[TASK] 4H-ZnS: computed band gap = 3.9 eV [observed: band gap = 3.85 eV (4H)]
[r2SCAN meta-GGA] ScLu2Ba4HO7I2 in I4mm, No. 107: net moment = 0.0 μB per atom
[r2SCAN meta-GGA] Ta3Ru in P4/mmm: density = 15.91 g/cm³, energy above competing phases = -28 meV/atom, cohesive energy = 7.85 eV/atom, states at Fermi level = 0.36 per eV per atom
[HSE06 hybrid DFT] Si3O6S in P1, No. 1: computed band gap = 3.5 eV